orthorhombic Li₂SnTeO₆ in Pnn2, no. 34 by r2SCAN shifted to the HSE06 gap => lowest photon energy with direct absorption coefficient α_dir ≥ 1 μm⁻¹ 4.85 eV, calculated offset of the absorption onset above the band gap 0.64 eV, lowest photon energy with direct absorption coefficient α_dir ≥ 10 μm⁻¹ 5.48 eV, α at 589 nm (direct transitions only) 0.00 per μm, theoretical maximum power conversion efficiency of a 0.5 μm thick solar cell from direct absorption 0.0 %
tetragonal K₂HfBr₅Cl in I4mm, no. 107 by r2SCAN+rVV10 shifted to the HSE06 gap => lowest photon energy with direct absorption coefficient α_dir ≥ 1 μm⁻¹ 4.32 eV, calculated offset of the absorption onset above the band gap 0.11 eV, lowest photon energy with direct absorption coefficient α_dir ≥ 10 μm⁻¹ 4.65 eV, α at 589 nm (direct transitions only) 0.00 per μm, theoretical maximum power conversion efficiency of a 0.5 μm thick solar cell from direct absorption 0.0 %
triclinic C₂₄H₂₂CoN₈O₄S₂ in P1̄, no. 2 by r2SCAN+rVV10 shifted to the HSE06 gap => lowest photon energy with direct absorption coefficient α_dir ≥ 1 μm⁻¹ 3.11 eV, calculated offset of the absorption onset above the band gap 0.08 eV, lowest photon energy with direct absorption coefficient α_dir ≥ 10 μm⁻¹ 5.04 eV, α at 589 nm (direct transitions only) 0.00 per μm, theoretical maximum power conversion efficiency of a 0.5 μm thick solar cell from direct absorption 2.5 %
rhombohedral RbTmS₂ in R3̄m, no. 166 by r2SCAN+rVV10 shifted to the HSE06 gap (remark: 4f levels left out) => lowest photon energy with direct absorption coefficient α_dir ≥ 1 μm⁻¹ 4.07 eV, calculated offset of the absorption onset above the band gap 0.83 eV, lowest photon energy with direct absorption coefficient α_dir ≥ 10 μm⁻¹ 4.10 eV, α at 589 nm (direct transitions only) 0.00 per μm, theoretical maximum power conversion efficiency of a 0.5 μm thick solar cell from direct absorption 0.0 %
trigonal Ca₆N₃HBr₂ in P3̄m1, no. 164 by r2SCAN shifted to the HSE06 gap => lowest photon energy with direct absorption coefficient α_dir ≥ 1 μm⁻¹ 3.44 eV, calculated offset of the absorption onset above the band gap 0.13 eV, lowest photon energy with direct absorption coefficient α_dir ≥ 10 μm⁻¹ 3.71 eV, α at 589 nm (direct transitions only) 0.00 per μm, theoretical maximum power conversion efficiency of a 0.5 μm thick solar cell from direct absorption 1.7 %
monoclinic C₄O₂SCl₄ in C2/c, no. 15 by r2SCAN+rVV10 shifted to the HSE06 gap => lowest photon energy with direct absorption coefficient α_dir ≥ 1 μm⁻¹ 3.11 eV, calculated offset of the absorption onset above the band gap 0.07 eV, lowest photon energy with direct absorption coefficient α_dir ≥ 10 μm⁻¹ 3.31 eV, α at 589 nm (direct transitions only) 0.00 per μm, theoretical maximum power conversion efficiency of a 0.5 μm thick solar cell from direct absorption 3.1 %
monoclinic Ca₂ZnWO₆ in C2/m, no. 12 by r2SCAN shifted to the HSE06 gap => lowest photon energy with direct absorption coefficient α_dir ≥ 1 μm⁻¹ 4.66 eV, calculated offset of the absorption onset above the band gap 0.12 eV, lowest photon energy with direct absorption coefficient α_dir ≥ 10 μm⁻¹ 4.93 eV, α at 589 nm (direct transitions only) 0.00 per μm, theoretical maximum power conversion efficiency of a 0.5 μm thick solar cell from direct absorption 0.0 %
C10H12Br4O in P21 by r2SCAN+rVV10 shifted to the HSE06 gap => lowest photon energy with direct absorption coefficient α_dir ≥ 1 μm⁻¹ 4.60 eV, calculated offset of the absorption onset above the band gap 0.15 eV, lowest photon energy with direct absorption coefficient α_dir ≥ 10 μm⁻¹ 4.64 eV, α at 589 nm (direct transitions only) 0.00 per μm, theoretical maximum power conversion efficiency of a 0.5 μm thick solar cell from direct absorption 0.0 %
NaTlMg2F6 in P4/mmm by r2SCAN shifted to the HSE06 gap => lowest photon energy with direct absorption coefficient α_dir ≥ 1 μm⁻¹ 5.65 eV, calculated offset of the absorption onset above the band gap 0.00 eV, lowest photon energy with direct absorption coefficient α_dir ≥ 10 μm⁻¹ 5.71 eV, α at 589 nm (direct transitions only) 0.00 per μm, theoretical maximum power conversion efficiency of a 0.5 μm thick solar cell from direct absorption 0.0 %
tetragonal MgInRhO₄ in P4₁22, no. 91 by r2SCAN shifted to the HSE06 gap => lowest photon energy with direct absorption coefficient α_dir ≥ 1 μm⁻¹ 3.86 eV, calculated offset of the absorption onset above the band gap 0.58 eV, lowest photon energy with direct absorption coefficient α_dir ≥ 10 μm⁻¹ 4.30 eV, α at 589 nm (direct transitions only) 0.00 per μm, theoretical maximum power conversion efficiency of a 0.5 μm thick solar cell from direct absorption 0.4 %
trigonal Rb₃Ce(PO₄)₂ in P3̄m1, no. 164 by r2SCAN+U shifted to the HSE06 gap => lowest photon energy with direct absorption coefficient α_dir ≥ 1 μm⁻¹ 5.94 eV, calculated offset of the absorption onset above the band gap 1.37 eV, lowest photon energy with direct absorption coefficient α_dir ≥ 10 μm⁻¹ 7.83 eV, α at 589 nm (direct transitions only) 0.00 per μm, theoretical maximum power conversion efficiency of a 0.5 μm thick solar cell from direct absorption 0.0 %
monoclinic K₃Y₂ScS₆ in C2/m, no. 12 by r2SCAN+rVV10 shifted to the HSE06 gap => lowest photon energy with direct absorption coefficient α_dir ≥ 1 μm⁻¹ 3.91 eV, calculated offset of the absorption onset above the band gap 0.80 eV, lowest photon energy with direct absorption coefficient α_dir ≥ 10 μm⁻¹ 3.98 eV, α at 589 nm (direct transitions only) 0.00 per μm, theoretical maximum power conversion efficiency of a 0.5 μm thick solar cell from direct absorption 0.1 %